First-principles data

* beta-silicon nitride, C$_{\mathrm{Si}}$, charge +1, Cs symmetry, local vibrational mode: the highest of 2, mainly a stretch of N-C: HSE06 at r2SCAN's lattice harmonic wavenumber 1305 cm-1
* perovskite CaTiO3 with 1 Mg for Ca in 8 formula units, stress-free, space group Pm: r2SCAN+rVV10 (remark: not checked against measurements) effective coordination number of Mg 4.1, largest displacement of Mg from its ideal site 0.11 Å, mean bond length of Ti 1.950 Å, shortest bond of Ti 1.875 Å, effective coordination number of Ti 5.9, largest displacement of Ti from its ideal site 0.11 Å
* first transition state in the aqueous cleavage of the Si-O bond of Si(OH)2-O in the ring Si(OH)2O(Si(OH)2O) (a cluster model of strained SiO2) by water, 3 further explicit waters, in pure water, associative path; at this point: Si-O forms: ωB97M-V/SMD//B3LYP-D4 Si-O Wiberg bond order (bond to the leaving group) 0.61, intrinsic atomic orbital charge on the central Si 1.92 e, intrinsic atomic orbital charge on the leaving O -1.03 e, Si-O Wiberg bond order (forming bond) 0.10
* reaction Mo((CH3)3CN)(N(CH3)2)* → Mo(N(CH3)2)* + (CH3)3CN* on Si-terminated tetragonal MoSi2(112): harmonic transition-state theory on RPBE//rev-vdW-DF2 (remark: an earlier saddle may be higher; the saddle is mainly another motion than the bond's breaking) log10 of the forward rate constant in s⁻¹ (200 °C) -3.6, log10 of the forward rate constant in s⁻¹ (300 °C) -0.9, log10 of the forward rate constant in s⁻¹ (400 °C) 1.1, log10 of the backward rate constant in s⁻¹ (300 °C, per site at unit coverages) 1.9
* reaction N(CH$_{3}$)$_{2}$* + O* → CH$_{3}$NCH$_{2}$* + OH* on the Ru(0001) surface: RPBE//rev-vdW-DF2 (remark: not checked against measurements) reaction energy (each species adsorbed separately) 0.38 eV
* clean monoclinic WO$_{3}$(001), ordered monolayer of the thiol C6H6S (R-SH → RS* + H*, R = phenyl, H* on a surface anion), 1.84 molecules per nm², 1 per cell: optB88-vdW on rev-vdW-DF2 geometries (remark: this kind of calculation missed its lab check; such changes were mostly too negative; protons moved, so the layer isn't quite the equation's product) change in work function on coating (the step in the vacuum level, with no band bending) -1.20 eV
* alpha-quartz silicon dioxide, Li$_{\mathrm{i}}$, net spin 0 μB at charge +1 and 1 μB at charge 0: HISS (remark: one charge is never the lowest (negative U); from an extrapolated curve; such barriers missed their lab check, and real ones can be far lower) classical capture barrier from the configuration-coordinate curves (electron capture at charge +1) 0.51 eV, Marcus capture barrier (electron capture at charge +1) 0.51 eV, Marcus capture barrier (hole capture at charge 0) 2.10 eV
* CCC_ad → C2_ad + C$_{ad}$ step on the Al-terminated γ-TiAl(110) slab: RPBE//rev-vdW-DF2 (remark: the surface itself rearranges; a much lower path may exist) activation barrier from the adsorbed reactant 1.73 eV
* amorphous Al2O3 with 7.2 OH per nm², reaction EtI → I* + C2H5* (EtI = iodoethane), 1.11 nm² cell, gas at 10 Pa: transition-state theory on rev-vdW-DF2//r2SCAN+rVV10 (remark: this method missed its lab check on sticking probabilities; one patch of a glass that a learned potential made; other bonds change too; the product can fall back, so it assumes a further step that takes 1 s; the slab has a lower form; with estimated vibrations) log10 of the net rate per site in s⁻¹, ignoring competing reactions (150 °C) -11.9, log10 of the net rate per site in s⁻¹, ignoring competing reactions (250 °C) -12.3, log10 of the net rate per site in s⁻¹, ignoring competing reactions (350 °C) -12.5, log10 of the net rate per site in s⁻¹, ignoring competing reactions (450 °C) -12.7
* the reaction RhF6* + Al* → RhF5* + AlF* on Rh(111): harmonic transition-state theory on r2SCAN+rVV10//rev-vdW-DF2 (remark: the same calculation in rev-vdW-DF2 missed its lab check on barriers; the energy of spin polarization is rev-vdW-DF2's; the barrier may be too low, as DFT didn't follow the whole path; the slab's lower magnetic state isn't used) log10 of the backward rate constant in s⁻¹ (300 °C, per site at unit coverages) -20.6
* Ta$_{2}$Se$_{3}$ (No. 11), r2SCAN structure, axes b < a < c: PBEsol + Boltzmann transport with a constant mean free path (remark: the same calculation in r2SCAN missed its lab check; a component's sign depends on the scattering that is assumed; so anisotropic that a polycrystal's value can lie far from the mean) ordinary weak-field Hall coefficient at 295 K (negative if electron-like) (averaged over directions) -0.055 ×10⁻¹⁰ m³/C
* Ni$_{3}$Ca$_{2}$Ge$_{2}$ (No. 51), r2SCAN structure, axes b < c < a: HSE06 mean Fermi velocity 4.46 ×10⁵ m/s
* clean (100)-oriented TiN surface, reaction Mo(PhEt)2 → Mo(PhEt)* + PhEt* (Mo(PhEt)2 = bis(ethylbenzene)molybdenum) at a full inhibitor layer of trimethoxy(propyl)silane (bound by Si(nPr)(OMe)3 → SiC5H13O2* + CH3O*; 1.7 per nm²), 1.78 nm² cell, gas at 10 Pa: transition-state theory on rev-vdW-DF2//r2SCAN+rVV10 (remark: not checked against measurements; from a constrained structure, not a true saddle; the final products' energy is unknown; with estimated vibrations) log10 of the net rate per site in s⁻¹, ignoring competing reactions (150 °C) -53.2, log10 of the net rate per site in s⁻¹, ignoring competing reactions (250 °C) -43.4, log10 of the net rate per site in s⁻¹, ignoring competing reactions (350 °C) -36.7
* gas-phase dissociation BHEt → BH + C2H5: PBE0-D3(BJ)//ωB97X-D3(BJ) (remark: not checked against measurements) bond dissociation energy at 0 K 3.71 eV
* NiAl(110) (clean surface), O atom (bonded to C and Ti) of intact adsorbed Ti(OMe)4, coverage 1.08 per nm²: RPBE ΔSCF on r2SCAN+rVV10 geometries (remark: its lab check passed, but had no case like this) core-level O 1s binding energy (from the Fermi level, calibrated to one measured line) 531.24 eV
* H$_{2}$ adsorbed on Mo(110) already carrying 2.7 N(CH$_{3}$)$_{2}$ adsorbates per square nanometre, 1.12 nm² cell: optB88-vdW//rev-vdW-DF2 (remark: the same calculation in rev-vdW-DF2 missed its lab check on clean surfaces; an adsorbed state may be short-lived) adsorption energy (negative if bound) -0.35 eV
* reaction Ni(EtCp)* → Ni* + (EtCp)* on Ni(111): harmonic transition-state theory on rev-vdW-DF2 (remark: this method missed its lab check on barriers; the saddle has no imaginary mode on a rigid slab; DFT didn't follow the whole path) log10 of the forward rate constant in s⁻¹ (200 °C) 6.3, log10 of the forward rate constant in s⁻¹ (300 °C) 7.4, log10 of the forward rate constant in s⁻¹ (400 °C) 8.1, log10 of the backward rate constant in s⁻¹ (300 °C, per site at unit coverages) 9.5
* non-crystalline HfO$_{2}$ with 6.7 surface OH groups per square nanometer, reaction O-H* + SiH3Me → O-SiH2Me* + H2 (SiH3Me = methylsilane), 1.19 nm² cell, gas at 10 Pa: transition-state theory on r2SCAN+rVV10 (remark: this method missed its lab check on sticking probabilities; one patch of a glass that a learned potential made; other bonds change too) Arrhenius activation energy of the reaction from the adsorbed state (250 °C) 0.53 eV, log10 of the prefactor of the reaction from the adsorbed state in s⁻¹ (250 °C) 11.0, log10 of the rate constant of the reaction from the adsorbed state in s⁻¹ (250 °C) 5.9, log10 of the reverse rate constant in s⁻¹ (250 °C) 2.0, log10 of the reaction probability per collision (250 °C) -5.0
* insertion ZnCl$_{2}$(g) + SiF$_{2}$(g) → Zn(SiClF$_{2}$)Cl(g): r2SCAN-D4//ωB97X-D3(BJ) reaction enthalpy at 298 K -159.9 kJ/mol
* amorphous InZnO_x (In/Zn = 1/3), O atom (neighbours Zn at 1.97 Å (which has 4 O), Zn at 2.00 Å (4 O), Zn at 2.05 Å (4 O), Zn at 2.16 Å (4 O); 1.97 Å from the defect) at an O vacancy (charge +2; the missing O was bonded to 2 In and 2 Zn; nearest metals Zn at 1.8 Å, Zn at 2.4 Å, In at 2.6 Å, Zn at 2.6 Å and In at 2.7 Å), 1 eV broadening, energy scale calibrated to ZnO's measured peak: LAK with a full core hole on r2SCAN geometries (remark: such values missed their lab check; a learned potential made the glass) onset of the O K-edge absorption (where the cross-section reaches 0.25 Mb) 531.34 eV, centroid of the O K-edge absorption (over 528 to 548 eV) 538.42 eV, peak energy of the O K-edge absorption (1st of 4 peaks) 533.5 eV, peak energy of the O K-edge absorption (2nd of 4 peaks) 536.4 eV, peak energy of the O K-edge absorption (3rd of 4 peaks) 542.2 eV, peak energy of the O K-edge absorption (4th of 4 peaks) 546.5 eV
* solid In(C5H10NOS)3 (C5H10NOS has SMILES CCN(CC)C(=O)[S-]), molecular crystal, space group P-1, 2 formula units per primitive cell: r2SCAN-D4//rev-vdW-DF2 (remark: the same calculation in rev-vdW-DF2 missed its lab check on differences between like compounds; melting and decomposition are ignored; this method overstates metal-organics' vapor pressures, on average over tenfold; a very soft mode may overstate the entropy and pressure) log10 of the vapor pressure in Pa (25 °C) -7.4, log10 of the vapor pressure in Pa (175 °C) 2.3, log10 of the vapor pressure in Pa (225 °C) 4.2, log10 of the vapor pressure in Pa (275 °C) 5.7, sublimation temperature at a vapor pressure of 1 Torr 445 K
* EI fragmentation RuH$_{2}$(CO)$_{4}$ + e⁻ → [CO]⁺ + RuH$_{2}$(CO)$_{3}$ + 2e⁻ (gas phase): PBE0-D3(BJ)//ωB97X-D3(BJ) (remark: not checked against measurements) thermochemical threshold energy at 0 K 15.64 eV
* hydrogenated amorphous silicon carbonitride (SiCN:H) with 39% H (modelled as Si36N22C28H54), one Kr atom, at one cell's lowest site, centred 2.82 Å from the nearest atom of the undisturbed glass, closest contact Kr to H 2.85 Å: rev-vdW-DF2 on r2SCAN+rVV10 geometries (remark: not checked against measurements; the glass is a bond-switching model) solution energy (from the free gas, negative if bound) -0.30 eV
* O vacancy close to the Ge(001)/GeO$_{2}$ interface, 2.5 Å into the amorphous GeO2 from interface 2, at a site bonded to 2 Ge, Fermi level at the VBM of Ge, against O2 molecules: HISS (remark: one site in one model; not converged with the cell's size; not checked against measurements) formation energy (charge +1) 4.54 eV